With r2SCAN + Kubo-Greenwood on PBEsol geometries, we obtain for B randomly substituted for Si in MoSi2 (moly disilicide) (I4/mmm, tetragonal) (mean over directions with stationary atoms, defect-to-lattice-site ratio 3.2:100, or 5% of the silicon positions) (remark: not checked against measurements; over 15% unsure, as the sampled cells differ; the extrapolation to zero broadening is over 20% unsure; the cells have too few levels near the Fermi level for a sure extrapolation; may be somewhat high, as the method gives the perfect crystal a resistivity too; the host has few or slow carriers, so it may be off severalfold) a residual (zero-temperature) resistivity of 19.8 micro-ohm cm and a ρ_res/c (c = defect concentration) of 6.2 μΩ cm per % of sites.
Calculations on antisite disorder in Os2Al3 (I4/mmm) (long-range order parameter 0.75, where 1 is ordered and 0 random, begun with parallel moments, atoms at rest, averaged over directions, two spin channels in parallel) with LDA + Kubo-Greenwood on PBEsol geometries (remark: not checked against measurements; spin mixing could raise it; the true value may be far higher, owing to localization; spin-orbit coupling, which is left out, would probably raise it) yield a residual (zero-temperature) resistivity of 339 micro-ohm cm.
Calculations on Al randomly substituted for Cu in CuAl (C2/m, monoclinic) (mean over directions with stationary atoms, defect-to-lattice-site ratio 3.0:100, or 6% of the copper positions) with PBEsol + Kubo-Greenwood (remark: not checked against measurements; the extrapolation to zero broadening is over 20% unsure) yield a residual (zero-temperature) resistivity of 8.5 micro-ohm cm and a ρ_res/c (c = defect concentration) of 2.8 μΩ cm per % of sites.
With r2SCAN + Kubo-Greenwood on PBEsol geometries, we obtain for Pd randomly substituted for Si in PdSi (palladium monosilicide) (Pnma, orthorhombic) (mean over directions with stationary atoms, defect-to-lattice-site ratio 6.2:100, or 12% of the silicon positions) (remark: not checked against measurements; a cell changed shape, which a film might not allow) a residual (zero-temperature) resistivity of 97.9 micro-ohm cm and a ρ_res/c (c = defect concentration) of 16 μΩ cm per % of sites.
With LDA + Kubo-Greenwood on PBEsol geometries, we obtain for antisite disorder in Al2Sc (Fd-3m) (long-range order parameter 0.76, where 1 is ordered and 0 random, atoms at rest, averaged over directions) (remark: not checked against measurements) a residual (zero-temperature) resistivity of 126 micro-ohm cm.
Calculations on randomly placed Ni vacancies in NiSi (Pnma) (3.1 per 100 lattice sites, or 6% of the Ni sites, atoms at rest, averaged over directions) with r2SCAN + Kubo-Greenwood on PBEsol geometries (remark: not checked against measurements) yield a residual (zero-temperature) resistivity of 31.0 micro-ohm cm and a ρ_res/c (c = defect concentration) of 9.9 μΩ cm per % of sites.
Calculations on Au randomly substituted for Al in AuAl2 (gold dialuminide) (Fm-3m, cubic) (mean over directions with stationary atoms, defect-to-lattice-site ratio 5.8:100, or 9% of the aluminum positions) with r2SCAN + Kubo-Greenwood on PBEsol geometries (remark: not checked against measurements; spin-orbit coupling, which is left out, would probably raise it) yield a residual (zero-temperature) resistivity of 18.8 micro-ohm cm and a ρ_res/c (c = defect concentration) of 3.2 μΩ cm per % of sites.
With r2SCAN + Kubo-Greenwood on PBEsol geometries, we obtain for Si randomly substituted for Ta in Ta (elemental tantalum) (Im-3m, cubic) (c = 3.0/100 per lattice site, no phonons, direction-averaged) (remark: not checked against measurements) a residual (zero-temperature) resistivity of 15.5 micro-ohm cm and a ρ_res/c (c = defect concentration) of 5.2 μΩ cm per % of sites.
Calculations on C atoms dispersed at random in the lattice interstices of WSi2 (tungsten silicide) (I4/mmm, tetragonal) (c = 5.8/100 per lattice site, no phonons, direction-averaged) with r2SCAN + Kubo-Greenwood on PBEsol geometries (remark: not checked against measurements; the cells have too few levels near the Fermi level for a sure extrapolation; the true value may be far higher, owing to localization; the host has few or slow carriers, so it may be off severalfold; the interstitials may not be on their most stable site; another site could change it twofold or more) yield a residual (zero-temperature) resistivity of 323 micro-ohm cm and a ρ_res/c (c = defect concentration) of 55 μΩ cm per % of sites.
Calculations on randomly placed Al atoms on Os sites in OsAl (Pm-3m) (6.1 per 100 lattice sites, or 12% of the Os sites, atoms at rest, averaged over directions) with PBEsol + Kubo-Greenwood (remark: not checked against measurements; spin-orbit coupling, which is left out, would probably raise it) yield a residual (zero-temperature) resistivity of 61.3 micro-ohm cm and a ρ_res/c (c = defect concentration) of 10 μΩ cm per % of sites.
With LDA + Kubo-Greenwood on PBEsol geometries, we obtain for randomly placed Si vacancies in IrSi (Pnma) (3.0 per 100 lattice sites, or 6% of the Si sites, atoms at rest, averaged over directions) (remark: not checked against measurements; part may come from the host's own distortion; a cell changed shape, which a film might not allow) a residual (zero-temperature) resistivity of 188 micro-ohm cm and a ρ_res/c (c = defect concentration) of 63 μΩ cm per % of sites.
Calculations on C randomly substituted for Si in TiSi2 (titanium disilicide) (Fddd, orthorhombic) (mean over directions with stationary atoms, defect-to-lattice-site ratio 2.9:100, or 4% of the silicon positions) with r2SCAN + Kubo-Greenwood on PBEsol geometries (remark: not checked against measurements) yield a residual (zero-temperature) resistivity of 30.3 micro-ohm cm and a ρ_res/c (c = defect concentration) of 11 μΩ cm per % of sites.
Calculations on Cl randomly substituted for N in TiN (titanium(III) nitride) (Fm-3m, cubic) (mean over directions with stationary atoms, defect-to-lattice-site ratio 12.0:100, or 24% of the nitrogen positions) with r2SCAN + Kubo-Greenwood on PBEsol geometries (remark: not checked against measurements) yield a residual (zero-temperature) resistivity of 121 micro-ohm cm and a ρ_res/c (c = defect concentration) of 10 μΩ cm per % of sites.
With PBEsol + Kubo-Greenwood, we obtain for antisite disorder in Al3Ta (I4/mmm) (D022 structure, long-range order parameter 0.00, where 1 is ordered and 0 random, atoms at rest, averaged over directions) (remark: not checked against measurements; a cell changed shape, which a film might not allow) a residual (zero-temperature) resistivity of 123 micro-ohm cm.
With LDA + Kubo-Greenwood on PBEsol geometries, we obtain for Si randomly substituted for Co in CoSi2 (cobalt disilicide) (Fm-3m, cubic) (mean over directions with stationary atoms, defect-to-lattice-site ratio 12.1:100, or 36% of the cobalt positions) (remark: not checked against measurements; a cell changed shape, which a film might not allow) a residual (zero-temperature) resistivity of 130 micro-ohm cm and a ρ_res/c (c = defect concentration) of 11 μΩ cm per % of sites.
Calculations on C atoms dispersed at random in the lattice interstices of Mo (molybdenum) (Im-3m, cubic) (c = 12.0/100 per lattice site, no phonons, direction-averaged) with LDA + Kubo-Greenwood on PBEsol geometries (remark: not checked against measurements) yield a residual (zero-temperature) resistivity of 55.8 micro-ohm cm and a ρ_res/c (c = defect concentration) of 4.6 μΩ cm per % of sites.
Calculations on B atoms dispersed at random in the lattice interstices of Rh (metallic rhodium) (Fm-3m, cubic) (c = 2.9/100 per lattice site, no phonons, direction-averaged) with LDA + Kubo-Greenwood on PBEsol geometries (remark: not checked against measurements) yield a residual (zero-temperature) resistivity of 4.8 micro-ohm cm and a ρ_res/c (c = defect concentration) of 1.7 μΩ cm per % of sites.
With LDA + Kubo-Greenwood on PBEsol geometries, we obtain for randomly placed Co vacancies in CoAl (Pm-3m) (11.8 per 100 lattice sites, or 24% of the Co sites, atoms at rest, averaged over directions) (remark: not checked against measurements) a residual (zero-temperature) resistivity of 104 micro-ohm cm and a ρ_res/c (c = defect concentration) of 8.8 μΩ cm per % of sites.
With LDA + Kubo-Greenwood on PBEsol geometries, we obtain for Ge randomly substituted for Si in NiSi2 (nickel disilicide) (Fm-3m, cubic) (mean over directions with stationary atoms, defect-to-lattice-site ratio 5.8:100, or 9% of the silicon positions) (remark: not checked against measurements; the extrapolation to zero broadening is over 20% unsure) a residual (zero-temperature) resistivity of 6.6 micro-ohm cm and a ρ_res/c (c = defect concentration) of 1.1 μΩ cm per % of sites.
With r2SCAN + Kubo-Greenwood on PBEsol geometries, we obtain for randomly placed Ru atoms on Rh sites in RhAl (Pm-3m) (11.8 per 100 lattice sites, or 24% of the Rh sites, atoms at rest, averaged over directions) (remark: not checked against measurements; over 15% unsure, as the sampled cells differ; the extrapolation to zero broadening is over 20% unsure) a residual (zero-temperature) resistivity of 8.8 micro-ohm cm and a ρ_res/c (c = defect concentration) of 0.75 μΩ cm per % of sites.
With LDA + Kubo-Greenwood on PBEsol geometries, we obtain for Al randomly substituted for Ta in TaN (tantalum(III) nitride) (Fm-3m, cubic) (mean over directions with stationary atoms, defect-to-lattice-site ratio 12.0:100, or 24% of the tantalum positions) (remark: not checked against measurements; the perfect host distorts too; part may come from the host's own distortion) a residual (zero-temperature) resistivity of 126 micro-ohm cm and a ρ_res/c (c = defect concentration) of 10 μΩ cm per % of sites.
Calculations on vacancies created by randomly removing Ti atoms in Ti5Si3 (pentatitanium trisilicide) (P63/mcm, hexagonal) (mean over directions with stationary atoms, defect-to-lattice-site ratio 6.2:100, or 10% of the titanium positions) with PBEsol + Kubo-Greenwood (remark: not checked against measurements; the host has few or slow carriers, so it may be off severalfold) yield a residual (zero-temperature) resistivity of 246 micro-ohm cm and a ρ_res/c (c = defect concentration) of 39 μΩ cm per % of sites.
Calculations on N atoms dispersed at random in the lattice interstices of Cu (copper) (Fm-3m, cubic) (c = 2.9/100 per lattice site, no phonons, direction-averaged) with LDA + Kubo-Greenwood on PBEsol geometries (remark: not checked against measurements) yield a residual (zero-temperature) resistivity of 26.3 micro-ohm cm and a ρ_res/c (c = defect concentration) of 9.1 μΩ cm per % of sites.
With PBEsol + Kubo-Greenwood, we obtain for C randomly substituted for N in W2N (ditungsten nitride) (I41/amd, tetragonal) (mean over directions with stationary atoms, defect-to-lattice-site ratio 3.1:100, or 9% of the nitrogen positions) (remark: not checked against measurements; the extrapolation to zero broadening is over 20% unsure; may be somewhat high, as the method gives the perfect crystal a resistivity too) a residual (zero-temperature) resistivity of 10.0 micro-ohm cm and a ρ_res/c (c = defect concentration) of 3.2 μΩ cm per % of sites.
With LDA + Kubo-Greenwood on PBEsol geometries, we obtain for antisite disorder in RuAl (Pm-3m) (long-range order parameter 0.75, where 1 is ordered and 0 random, atoms at rest, averaged over directions) (remark: not checked against measurements; run without spin, though such a defect may be magnetic) a residual (zero-temperature) resistivity of 157 micro-ohm cm.
Calculations on vacancies created by randomly removing Ir atoms in Al3Ir (P63/mmc, hexagonal) (mean over directions with stationary atoms, defect-to-lattice-site ratio 6.2:100, or 25% of the iridium positions) with LDA + Kubo-Greenwood on PBEsol geometries (remark: not checked against measurements; the perfect host distorts too; many defects may have changed form on relaxing) yield a residual (zero-temperature) resistivity of 168 micro-ohm cm and a ρ_res/c (c = defect concentration) of 27 μΩ cm per % of sites.
Calculations on vacancies created by randomly removing Pd atoms in Pd2Si (dipalladium silicide) (P-62m, hexagonal) (mean over directions with stationary atoms, defect-to-lattice-site ratio 3.2:100, or 5% of the palladium positions) with r2SCAN + Kubo-Greenwood on PBEsol geometries (remark: not checked against measurements; the extrapolation to zero broadening is over 20% unsure; part may come from the host's own distortion) yield a residual (zero-temperature) resistivity of 26.2 micro-ohm cm and a ρ_res/c (c = defect concentration) of 8.3 μΩ cm per % of sites.
With r2SCAN + Kubo-Greenwood on PBEsol geometries, we obtain for vacancies created by randomly removing Al atoms in Al3Ti (titanium trialuminide) (I4/mmm, tetragonal) (D0₂₂ structure, 3.1 defects per 100 lattice sites, i.e. 4% of the Al sublattice, static lattice, directionally averaged) (remark: not checked against measurements) a residual (zero-temperature) resistivity of 68.6 micro-ohm cm and a ρ_res/c (c = defect concentration) of 22 μΩ cm per % of sites.
Calculations on disorder due to antisite defects in Ni2Al3 (P-3m1, trigonal) (chemical long-range order 0.00 on a scale from 0 for random to 1 for ordered, stationary atoms, mean over directions) with PBEsol + Kubo-Greenwood (remark: not checked against measurements; the lattice partly rebuilt itself on relaxing; a cell changed shape, which a film might not allow) yield a residual (zero-temperature) resistivity of 104 micro-ohm cm.
Calculations on amorphous Al2Lu (melt-quenched, atoms at rest) with PBEsol + Kubo-Greenwood (remark: the same calculation in r2SCAN missed its lab check on glasses; a learned potential made the glass) yield a residual electrical resistivity ρ_res of 132 micro-ohm cm.
Calculations on randomly placed Cu atoms on Al sites in IrAl (Pm-3m) (11.8 per 100 lattice sites, or 24% of the Al sites, atoms at rest, averaged over directions) with PBEsol + Kubo-Greenwood (remark: not checked against measurements; spin-orbit coupling, which is left out, would probably raise it) yield a residual (zero-temperature) resistivity of 47.2 micro-ohm cm and a ρ_res/c (c = defect concentration) of 4.0 μΩ cm per % of sites.
Calculations on N randomly substituted for C in TiC (titanium(IV) carbide) (Fm-3m, cubic) (mean over directions with stationary atoms, defect-to-lattice-site ratio 12.0:100, or 24% of the carbon positions) with LDA + Kubo-Greenwood on PBEsol geometries (remark: not checked against measurements; the extrapolation to zero broadening is over 20% unsure; unreliable and perhaps mostly an artifact, as the method gives even the perfect crystal a sizable resistivity) yield a residual (zero-temperature) resistivity of 14.7 micro-ohm cm and a ρ_res/c (c = defect concentration) of 1.2 μΩ cm per % of sites.